Computed values

Within PBEsol, Rb2Na2HgP2 (R-3m) (remark: doubtful) is found to have a relative permittivity ε_r (electronic contribution, averaged over directions) of 5.264, an isotropic average of the lattice thermal conductivity tensor at 300 K of 0.615 W m⁻¹ K⁻¹, a phonon thermal conductivity perpendicular to the c-axis at 300 K of 0.600 W m⁻¹ K⁻¹, a κ_L along the c axis at 300 K of 0.646 W m⁻¹ K⁻¹, an isotopically pure lattice thermal conductivity κ_pure at 300 K, averaged over x, y and z of 0.616 W m⁻¹ K⁻¹ and a static refractive index n(0) averaged over directions of 2.294. calcium metaplumbate (No. 148) (lattice parameters set to CaSnO₃ values) was studied in PBE0, where its computed band-gap energy equals 4.2 eV. MgGePAs (No. 24) was studied in PBEsol, where its harmonic average of the effective mass of holes over crystal directions equals 0.209 m_0, its G_Hill equals 27.41 GPa, its E_VRH equals 71.68 GPa, its Poisson's ratio (Voigt–Reuss–Hill average) equals 0.308 and its longitudinal sound speed in the polycrystalline material equals 5.214 km s⁻¹. MgCdZn2Te4 (R3m) was studied in r²SCAN, where its harmonic average of the effective mass of holes over crystal directions equals 0.319 m_0. Within PET-OMat-S (machine-learned potential), quaternary Heusler CrFeCoGa is found to have a K_0 of 176 GPa. Within r²SCAN, the scandium bismuth selenide Sc₃Bi₂Se (No. 71) (remark: without LO-TO splitting) is found to have a top zone-centre optical mode of 221 cm⁻¹. Within PBEsol, the Mg-Au-Cu compound MgAuCu₂ (No. 139) is found to have a direction-averaged ρλ of 8.288 10⁻¹⁶ Ω m², an ab-plane ρ × λ of 9.046 10⁻¹⁶ Ω m², a ρλ product along [001] of 7.097 10⁻¹⁶ Ω m², a Poisson's ratio (Voigt–Reuss–Hill average) of 0.335, a longitudinal sound speed in the polycrystalline material of 4.255 km s⁻¹ and a polycrystalline shear wave velocity of 2.119 km s⁻¹. ordered Ba₀.₅Sr₀.₅CaSi₀.₇₅Ge₀.₂₅ (No. 107) was studied in PET-OMAD-S (machine-learned potential), where its elastic constant C44 equals 13.76 GPa, its Poisson's ratio (Voigt–Reuss–Hill average) equals 0.263, its longitudinal sound speed in the polycrystalline material equals 3.993 km s⁻¹, its polycrystalline shear wave velocity equals 2.264 km s⁻¹ and its Debye temperature (elastic) equals 237.2 K. Within r²SCAN, ZrMo2SiC4 (P3m1) (-1% biaxial strain in the (10-10) plane) is found to have a unit cell dimension c of 10.03 angstrom, a ρ_calc of 5.847 g cm⁻³, an average nearest-neighbor distance of 1.977 angstrom, a shortest Si–neighbor distance in the first coordination shell of 1.848 angstrom, a longest Si–X distance (X = first-shell neighbor) of 2.055 angstrom and a strain along the (101̄0) plane normal of 0.946 %. Ca3LaFe4C4 (I4mm) (-1% biaxial strain in the (100) plane) was studied in PBEsol, where its frequency of the lowest Γ-point optical mode (negative values denote imaginary frequencies) equals 92.65 cm⁻¹. In3GaAlSb5 (R3m) (+1.5% shear strain between [0001] and [1-100]) was studied in PBEsol, where its energy relative to the unstrained structure equals 0.458 meV/atom and its shear stress σ_s equals 0.303 GPa. Within HSE06, SrNiTeO6 (P312) (+3.6% biaxial strain in the (0001) plane) is found to have a computed band-gap energy of 2.9 eV. Within PBEsol, Li₂SiSeS₂ (No. 9) is found to have a polycrystalline shear wave velocity of 2.421 km s⁻¹ and a Debye temperature (elastic) of 295.6 K. the Ru-Ni compound Ru₅Ni (No. 187) (at 20 GPa) was studied in r2SCAN+rVV10, where its density of states N(E) averaged over approximately E_F ± 0.2 eV equals 0.842 states/eV per atom. Within r²SCAN, the Co-Al compound Co₂Al₃ (No. 164) is found to have a ρ_calc of 4.945 g cm⁻³, an average nearest-neighbor distance of 2.402 angstrom, a cell parameter a of 3.992 angstrom, a unit cell dimension c of 4.837 angstrom and an average distance from the Al site to its first coordination shell of 2.596 angstrom. Within r²SCAN, the lead cadmium tin sulfide Pb₂CdSnS₄ (No. 166) is found to have a frequency of the lowest Γ-point optical mode (negative values denote imaginary frequencies) of 35.45 cm⁻¹. the rubidium lithium cadmium oxide RbLiCd₃O₄ (No. 8) was studied in HSE06 (remark: without LO-TO splitting), where its top zone-centre optical mode equals 524 cm⁻¹. Within PBEsol, CsSbTeO₆ (No. 149) is found to have a Debye temperature (elastic) of 280.2 K. Within SOGGA, the Mn-Fe-Co-Al compound Mn₂FeCoAl₈ (No. 139) is found to have a density of states N(E) averaged over approximately E_F ± 0.4 eV of 0.541 states/eV per atom, a spin polarisation in the vicinity of the Fermi level of -27.37 %, a largest normal-mode wavenumber at the simulation cell's Brillouin-zone center of 443.8 cm⁻¹ and a maximum atom-resolved spin moment of 1.023 μB. SiGe (C2/m) was studied in PBEsol, where its frequency of the lowest Γ-point optical mode (negative values denote imaginary frequencies) equals 72.51 cm⁻¹, its isotropic average of the lattice thermal conductivity tensor at 300 K equals 48.52 W m⁻¹ K⁻¹ and its isotopically pure lattice thermal conductivity κ_pure at 300 K, averaged over x, y and z equals 54.57 W m⁻¹ K⁻¹. Within PBEsol, Ba₂BiSbO₂Te₃ (No. 8) is found to have a V/N of 29 Å3/atom. ScGeSbS4 (R3m) was studied in HSE06, where its computed band-gap energy equals 0.9 eV. germanium(IV) sulfide (No. 43) was studied in PBEsol (remark: without LO-TO splitting), where its top zone-centre optical mode equals 428 cm⁻¹. the magnesium silver zinc selenide MgAgZn₂Se₄ (No. 121) was studied in PET-OMAD-S (machine-learned potential), where its G_Hill equals 13.80 GPa, its E_VRH equals 38.27 GPa, its elastic constant C11 equals 65.57 GPa, its elastic constant C12 equals 45.86 GPa, its elastic constant C13 equals 53.81 GPa and its elastic constant C33 equals 78.09 GPa. Within HSE06, tungsten(III) fluoride (No. 12) (+0.8% isotropic strain within the (001) plane) is found to have a computed lowest direct band-gap energy E_dir of 1.084 eV. Within optB86b-vdW, Pb3SnTe4 (R-3m) (remark: doubtful) is found to have a harmonic average of the effective mass of holes over crystal directions of 0.103 m_0. Within PBEsol, SnCd4Se2Te3 (R3m) (remark: without LO-TO splitting) is found to have a top zone-centre optical mode of 155 cm⁻¹. the Hg-Sn compound Hg₇Sn (No. 225) was studied in LDA, where its ΔH_f equals 0.0 eV atom⁻¹. CdSnPAs (No. 24) was studied in PET-MAD-S 1.6+D3(BJ) (machine-learned potential), where its V/N equals 26 Å3/atom. Within PET-OMat-S+D3(BJ) (machine-learned potential), MgTiRhTl (F-43m) is found to have a K_0 of 127 GPa. Within PBEsol, the Y-In compound YIn (No. 63) is found to have a ΔH_f of -0.5 eV atom⁻¹. the Zr-Ag-Zn compound Zr₄AgZn₃ (No. 123) was studied in LDA (VWN), where its density of states N(E) averaged over approximately E_F ± 0.2 eV equals 0.588 states/eV per atom.